## C3H3BrO2 (Cmc21, #36)
r2SCAN+rVV10 results
remark: doubtful
orientationally averaged effective hole mass (harmonic average): 6.769 mₑ

## SrMgSCl2 (P2/m)
r2SCAN+rVV10 results
calculated energy band gap: 3.64 eV

## Rb2SbScSe4 (P2/m, #10)
HSE06 results
formation energy per atom: -1.25 eV atom⁻¹

## AsB2P (I-42d, #122), +0.8% [001] uniaxial strain
PBEsol results
V/N: 12.6 Å^3/atom

## FNb2O7Sb (Cmmm, #65)
HSE06 results
longest center-to-vertex distance in the F coordination polyhedron: 2.099 angstrom

## Cd3HgSe4 (Pmm2, #25)
AM05 results
calculated energy band gap: 0.17 eV

## Co3Fe (P63/mmc, #194)
EAM (force field) results
elastic stiffness c44: 55.27 GPa
VRH Poisson's ratio: 0.361
longitudinal sound speed in the polycrystalline material: 5.298 km s⁻¹
transverse wave speed c_T in a polycrystalline solid: 2.473 km s⁻¹
Θ_D (elastic): 370.3 K

## N3OTi4 (Cmmm, #65), lattice fixed to that of Ti4C3O
r²SCAN results
nearest-neighbor distance averaged over all atoms: 2.106 angstrom
average of the 6 shortest interatomic distances from the N site: 2.127 angstrom

## V5Pd (P4/mmm), +1.6% biaxial strain in the (001) plane
CHGNet 0.3.0 (machine-learned potential) results
E_strained − E_unstrained: 3.395 meV/atom
mean in-plane stress σ_∥ (positive = tensile): 2.352 GPa

## SrPb2SnTe3S (Pm), on the lattice of CaPb2SnTe3S
r²SCAN results
calculated energy band gap: 0.85 eV

## B2 CoGa (Pm-3m, #221)
GW (G0W0 from PBE) results
calculated energy band gap: 0.00 eV

## Ge2NbNi (P4/nmm, #129), collinear AFM, moments changing sign from one (001) plane to the next
r²SCAN results
N(E) within ~0.4 eV of E_F: 0.460 states/eV per atom
highest spin magnetic moment among all atomic sites: 0.402 Bohr magnetons

## Au3CoSn3 (R-3, #148)
PET-OMat-S (machine-learned potential) results
remark: without LO-TO splitting
maximum zone-center phonon frequency (no LO-TO splitting): 183 cm-1

## Ag4Pb (R-3m)
WC results
calculated energy band gap: 0.00 eV

## HgMg6S2Te8Zn3 (Cm, #8), biaxial ε_∥ = -1%, (100) plane
PBEsol results
E_strained − E_unstrained: 1.369 meV/atom
mean in-plane stress σ_∥ (positive = tensile): -0.748 GPa

## Fe2Ni5Zn (I4/mmm, #139)
LDA results
magnetic moment per atom: 0.87 μ_B/atom

## AuBaMgSi2 (I-4m2, #119)
AM05 results
remark: without LO-TO splitting
maximum zone-center phonon frequency (no LO-TO splitting): 366 cm-1

## AuSnBi (Cm), on the lattice of InSnBi
OFR2 results
remark: doubtful: a control may not isolate what it is meant to, or may not be quite as described
N(E) within ~0.2 eV of E_F: 0.488 states/eV per atom
avg. Fermi velocity v_F: 8.335 10⁵ m/s

## Al2Cu2PtRh (Fmm2, #42)
TM results
remark: doubtful: it includes the strain energy of another functional's geometry
formation energy per atom: -0.17 eV atom⁻¹

## Pt3ZrTeSe7 (P3m1), at 0.5 GPa
HSE06+D3(BJ) results
calculated energy band gap: 0.00 eV

## Pd3PtSe6Te2 (P1, #1)
PBEsol results
formation energy per atom: -0.36 eV atom⁻¹

## Ca4O8SiTi (Cmmm, #65)
PBEsol results
V/N: 11.3 Å^3/atom

## As2NbSi2Zr (P4mm, #99)
PET-OMAD-S (machine-learned potential) results
elastic stiffness c44: 74.83 GPa
VRH Poisson's ratio: 0.240
longitudinal sound speed in the polycrystalline material: 6.234 km s⁻¹
transverse wave speed c_T in a polycrystalline solid: 3.644 km s⁻¹
Θ_D (elastic): 470.5 K

## GeSi5Sn6 (P3m1, #156), biaxial ε_∥ = +1.5%, (11-20) plane
vdW-DF3-opt2 results
E_strained − E_unstrained: 3.183 meV/atom
mean in-plane stress σ_∥ (positive = tensile): 1.483 GPa